According to r2SCAN+rVV10, Br2 Cl4 Cs2 Se1 (I4/mmm, #139) has a volume of 31.0 Å³/atom.
At the DFT (r2SCAN) level, Al1 Ga1 Ge1 O5 (Cc, #9) shows a formation energy of -2.34 eV/atom.
According to r2SCAN+rVV10, K1 Na2 O4 P1 (P2_1/m, #11) has a volume of 13.6 Å³/atom.
According to G0W0 with spin-orbit coupling, F6 Ge1 Hg2 (R3m, #160) has a computed band gap of 4.12 eV.
According to a learned potential, which relaxed it where DFT didn't, K1 Se1 Ti1 (P4/nmm, #129) has a volume, as a learned potential alone relaxes it of 28.81 Å³ per atom, a formation energy, as a learned potential alone relaxes it of -0.891 eV per atom and an energy above rivals, as a learned potential alone relaxes it of 200 meV per atom.
According to DFT (r2SCAN), ordered Na0.5Li0.5TaO3 (P4_2/nmc, #137) has a magnetic moment of 0.00 μB/atom.
According to DFT-PBEsol, CoNbO4 (I41md) (temperature: 300) has a lattice thermal conductivity in its best direction at 300 K by the Boltzmann equation in PBEsol of 11.10 W/(m K), a lattice thermal conductivity in its worst direction at 300 K by the Boltzmann equation in PBEsol of 9.44 W/(m K), a ratio of the best direction's lattice thermal conductivity to the worst's at 300 K by the Boltzmann equation in PBEsol of 1.18, a mean lattice thermal conductivity with one isotope of each element at 300 K by the Boltzmann equation in PBEsol of 10.56 W/(m K), a mean width of the phonons, as a share of their frequency, in PBEsol at 300 K of 1.6 % and a share of the lattice thermal conductivity that is tunnelling between modes at 300 K by the Boltzmann equation in PBEsol of 4 %.
At the r2SCAN, from the optical spectrum level, As1 Au1 Li1 (F-43m, #216) shows a plasma energy of the free electrons of 6.18 eV.